We ran DFT (PBEsol) on a single Bi adatom on clean MgO(100) (remark: the same calculation in r2SCAN+rVV10 missed its lab check on metal adatoms) and found that its energy change on adsorbing an isolated atom on the surface (negative if bound) is -0.538 eV.
When an isolated Mn adatom on a 1T-ZrS₂ monolayer is calculated with rev-vdW-DF2 (remark: the same calculation in r2SCAN+rVV10 missed its lab check on metal adatoms; a closer site of lower spin may have been missed), the energy change on adsorbing an isolated atom on the surface (negative if bound) is -3.066 eV.
We ran r²SCAN+rVV10 on a single Mn adatom on Cu(110) under 1.5% of biaxial compression (remark: this method missed its lab check on metal adatoms) and found that its energy change on adsorbing an isolated atom on the surface (negative if bound) is -3.044 eV.
We ran DFT (PBEsol) on a single Ni adatom on Hf(0001) (remark: the same calculation in r2SCAN+rVV10 missed its lab check on metal adatoms) and found that its energy change on adsorbing an isolated atom on the surface (negative if bound) is -5.666 eV.
When a single Sn adatom on clean GaN(101̄0) is calculated with HSE06+D3(BJ)//r²SCAN+rVV10 (remark: the same calculation in r2SCAN+rVV10 missed its lab check on metal adatoms), the energy change on adsorbing an isolated atom on the surface (negative if bound) is -2.943 eV.
We ran r²SCAN+rVV10 on an adsorbed Pt monomer on Co(0001) stretched biaxially by 3% (remark: this method missed its lab check on metal adatoms) and found that its energy change on adsorbing an isolated atom on the surface (negative if bound) is -5.483 eV.
When a single Ga adatom on monolayer 1T-HfS2 is calculated with HSE06+D3(BJ)//r²SCAN+rVV10 (remark: the same calculation in r2SCAN+rVV10 missed its lab check on metal adatoms; D3's coefficients switch near this geometry; the program warned about an electronic state; may depend on the cell and k-mesh), the energy change on adsorbing an isolated atom on the surface (negative if bound) is -2.250 eV.
We ran r²SCAN+rVV10 on a single zinc atom on the (100) face of tungsten (remark: this method missed its lab check on metal adatoms; the program warned about an electronic state; the slab's magnetism may be an artefact) and found that its energy change on adsorbing an isolated atom on the surface (negative if bound) is -2.544 eV.
When a single iridium atom on the (100) face of palladium is calculated with r²SCAN+rVV10 (remark: this method missed its lab check on metal adatoms; the slab's magnetism may be an artefact), the energy change on adsorbing an isolated atom on the surface (negative if bound) is -5.390 eV.
When the Co monomer on Ta(110) with a quarter of the first-layer atoms replaced by Zn is calculated with RPBE (remark: the same calculation in r2SCAN+rVV10 missed its lab check on metal adatoms; functionals disagree on its spin; the added element's arrangement is assumed), the energy change on adsorbing an isolated atom on the surface (negative if bound) is -4.169 eV.
We ran rev-vdW-DF2 on a lone bismuth adatom on monolayer MoTe₂ (remark: the same calculation in r2SCAN+rVV10 missed its lab check on metal adatoms; a closer site of lower spin may have been missed) and found that its energy change on adsorbing an isolated atom on the surface (negative if bound) is -0.463 eV.
We ran HSE06+D3(BJ)//r²SCAN+rVV10 on a single Co adatom on monolayer h-BN under 3% of biaxial tension (remark: the same calculation in r2SCAN+rVV10 missed its lab check on metal adatoms) and found that its energy change on adsorbing an isolated atom on the surface (negative if bound) is -0.263 eV.
When the Co monomer on Ru(0001) with a quarter of the first-layer atoms replaced by Sb is calculated with r²SCAN+rVV10 (remark: this method missed its lab check on metal adatoms; the slab's magnetism may be an artefact; the added element's arrangement is assumed), the energy change on adsorbing an isolated atom on the surface (negative if bound) is -3.466 eV.
When a single Ga adatom on Ag(111) is calculated with DFT (PBEsol) (remark: the same calculation in r2SCAN+rVV10 missed its lab check on metal adatoms), the energy change on adsorbing an isolated atom on the surface (negative if bound) is -2.602 eV.
When a single germanium atom on the (100) face of rhodium is calculated with DFT (PBEsol) (remark: not checked against measurements), the energy change on adsorbing an isolated atom on the surface (negative if bound) is -6.248 eV.
We ran DFT (PBEsol) on the W adatom on pseudomorphic 2 ML Ag/Pt(111) (remark: the same calculation in r2SCAN+rVV10 missed its lab check on metal adatoms; the added element's arrangement is assumed) and found that its energy change on adsorbing an isolated atom on the surface (negative if bound) is -2.807 eV.